Computed values

With r²SCAN + Kubo-Greenwood on PBEsol geometries, we obtain for randomly placed Ir atoms on Ti sites in TiSi2 (Fddd) (11.9 per 100 lattice sites, or 36% of the Ti sites, atoms at rest, averaged over directions) (remark: a cell changed shape, which a film might not allow) a residual resistivity of 286 μΩ cm and a residual resistivity per defect concentration of 24 μΩ cm per % of sites.
With PBEsol + Kubo-Greenwood, we obtain for fluorine atoms randomly occupying nickel lattice sites in Ni$_{2}$Si (No. 62) (9% of Ni sites, equivalent to 6.2 per 100 total lattice sites, no thermal vibrations, isotropic average) (remark: many defects may have changed form on relaxing) a residual resistivity of 117 μΩ cm and a residual resistivity per defect concentration of 19 μΩ cm per % of sites.
Calculations on hafnium atoms randomly occupying aluminum lattice sites in RuAl (No. 221) (6% of Al sites, equivalent to 2.8 per 100 total lattice sites, no thermal vibrations, isotropic average) with PBEsol + Kubo-Greenwood yield a residual resistivity of 11.0 μΩ cm and a residual resistivity per defect concentration of 3.9 μΩ cm per % of sites.
Calculations on randomly placed Pd atoms on Ta sites in Ta (Im-3m) (3.0 per 100 lattice sites, atoms at rest, averaged over directions) with PBEsol + Kubo-Greenwood yield a residual resistivity of 9.8 μΩ cm and a residual resistivity per defect concentration of 3.3 μΩ cm per % of sites.